First-principles data

With HSE12s, we obtain for a N-on-C substitution (NC) in Ti₂C (space group I4₁/amd) (1 of 8 replaced) an electronic density of states near the Fermi level (within about 0.4 eV) of 0.321 states/eV per atom.
With hybrid DFT (HSE06), we obtain for a Ca-on-K substitution (CaK) in K₂B₂ZrO₆ (space group R-3m) (1 of 8 replaced) a theoretical width of the largest electronic gap close to EF of 4.674 eV, a theoretical E_gap (HOMO-LUMO) of 0.646 eV, a cell spin magnetic moment of 1 μB and a maximum site-projected spin moment of 0.653 μB.
With DFT (r2SCAN), we obtain for Al₃BNP₃(010) surface (space group Cm) (5.2-Å-thick slab) a surface formation energy of 0.83 J m⁻².
Calculations on the (110) surface of W (space group Pm-3n) (4.4 Å film) with HSE03 yield an electronic density of states near the Fermi level (within about 0.2 eV) of 0.826 states/eV per atom.